rhombohedral Bi2MgTe4 (No. 166) / r2SCAN+rVV10 / rms displacement at 298 K (Bi, c) 0.128 Å / rms displacement at 298 K (Bi, perpendicular to c) 0.111 Å / rms displacement at 298 K (Mg, c) 0.134 Å / rms displacement at 298 K (Mg, perpendicular to c) 0.122 Å / rms displacement at 298 K (Te, c) 0.116 Å / rms displacement at 298 K (Te, perpendicular to c) 0.105 Å
orthorhombic LaGaOS2 (No. 57) / r²SCAN / rms displacement at 298 K (O, a) 0.085 Å / rms displacement at 298 K (O, b) 0.086 Å / rms displacement at 298 K (O, c) 0.079 Å / rms displacement at 298 K (S, a) 0.082 Å / rms displacement at 298 K (S, b) 0.089 Å / rms displacement at 298 K (S, c) 0.103 Å
monoclinic Tl2Hg2PdCl8 (No. 12) / r2SCAN+rVV10 / rms displacement at 298 K (Tl, a) 0.165 Å / rms displacement at 298 K (Tl, b) 0.182 Å / rms displacement at 298 K (Tl, c) 0.172 Å / rms displacement at 298 K (Hg, a) 0.135 Å / rms displacement at 298 K (Hg, b) 0.215 Å / rms displacement at 298 K (Hg, c) 0.166 Å
BaGd2NiO5 (Immm) / r2SCAN+U / rms displacement at 298 K (Ba, a) 0.117 Å / rms displacement at 298 K (Ba, b) 0.086 Å / rms displacement at 298 K (Ba, c) 0.087 Å / rms displacement at 298 K (Gd, a) 0.066 Å / rms displacement at 298 K (Gd, b) 0.063 Å / rms displacement at 298 K (Gd, c) 0.059 Å
hexagonal Zr6AlTe2 (No. 189) / r²SCAN / rms displacement at 298 K (Zr, c) 0.081 Å / rms displacement at 298 K (Zr, perpendicular to c) 0.081 Å / rms displacement at 298 K (Al, c) 0.072 Å / rms displacement at 298 K (Al, perpendicular to c) 0.101 Å / rms displacement at 298 K (Te, c) 0.074 Å / rms displacement at 298 K (Te, perpendicular to c) 0.078 Å
rhombohedral CaIn2TiO6 (No. 146) / r²SCAN / rms displacement at 298 K (O, c) 0.083 Å / rms displacement at 298 K (O, perpendicular to c) 0.078 Å
tetragonal RbAl(NH2)4 (No. 85) / r2SCAN+rVV10 / rms displacement at 298 K (H, c) 0.191 Å / rms displacement at 298 K (H, perpendicular to c) 0.203 Å
Na3Ca2WO6 (C2/m) / r2SCAN+U / rms displacement at 298 K (Na, a) 0.121 Å / rms displacement at 298 K (Na, b) 0.110 Å / rms displacement at 298 K (Na, c) 0.105 Å / rms displacement at 298 K (Ca, a) 0.065 Å / rms displacement at 298 K (Ca, b) 0.069 Å / rms displacement at 298 K (Ca, c) 0.084 Å
orthorhombic phosphorus heptabromide (No. 62) / r2SCAN+rVV10 / rms displacement at 298 K (P, a) 0.187 Å / rms displacement at 298 K (P, b) 0.196 Å / rms displacement at 298 K (P, c) 0.195 Å / rms displacement at 298 K (Br, a) 0.216 Å / rms displacement at 298 K (Br, b) 0.221 Å / rms displacement at 298 K (Br, c) 0.222 Å
monoclinic K4P2O6·4H2O (No. 9) / r²SCAN / rms displacement at 298 K (P, a) 0.113 Å / rms displacement at 298 K (P, b) 0.108 Å / rms displacement at 298 K (P, c) 0.110 Å / rms displacement at 298 K (O, a) 0.151 Å / rms displacement at 298 K (O, b) 0.152 Å / rms displacement at 298 K (O, c) 0.153 Å
monoclinic Y2Ag2Se3S (No. 8) / r²SCAN / rms displacement at 298 K (Ag, a) 0.132 Å / rms displacement at 298 K (Ag, b) 0.135 Å / rms displacement at 298 K (Ag, c) 0.188 Å / rms displacement at 298 K (Y, a) 0.100 Å / rms displacement at 298 K (Y, b) 0.097 Å / rms displacement at 298 K (Y, c) 0.096 Å
tetragonal manganese gallate (No. 82) / r2SCAN+U / rms displacement at 298 K (Mn, c) 0.124 Å / rms displacement at 298 K (Mn, perpendicular to c) 0.087 Å / rms displacement at 298 K (Ga, c) 0.085 Å / rms displacement at 298 K (Ga, perpendicular to c) 0.085 Å / rms displacement at 298 K (O, c) 0.102 Å / rms displacement at 298 K (O, perpendicular to c) 0.093 Å
orthorhombic CsCdP3O9 (No. 62) / r²SCAN / rms displacement at 298 K (Cs, a) 0.150 Å / rms displacement at 298 K (Cs, b) 0.153 Å / rms displacement at 298 K (Cs, c) 0.116 Å / rms displacement at 298 K (Cd, a) 0.102 Å / rms displacement at 298 K (Cd, b) 0.093 Å / rms displacement at 298 K (Cd, c) 0.091 Å
grumiplucite (Bi2HgS4) (C2/m) / r2SCAN+rVV10 / rms displacement at 298 K (Bi, a) 0.122 Å / rms displacement at 298 K (Bi, b) 0.112 Å / rms displacement at 298 K (Bi, c) 0.116 Å / rms displacement at 298 K (Hg, a) 0.134 Å / rms displacement at 298 K (Hg, b) 0.146 Å / rms displacement at 298 K (Hg, c) 0.131 Å
orthorhombic potassium fluoroborate / r²SCAN / rms displacement at 298 K (F, a) 0.192 Å / rms displacement at 298 K (F, b) 0.195 Å / rms displacement at 298 K (F, c) 0.187 Å
triclinic NaCuZr2F11 (No. 2) / r²SCAN / rms displacement at 298 K (Na, a) 0.116 Å / rms displacement at 298 K (Na, b) 0.128 Å / rms displacement at 298 K (Na, c) 0.191 Å / rms displacement at 298 K (Cu, a) 0.084 Å / rms displacement at 298 K (Cu, b) 0.099 Å / rms displacement at 298 K (Cu, c) 0.085 Å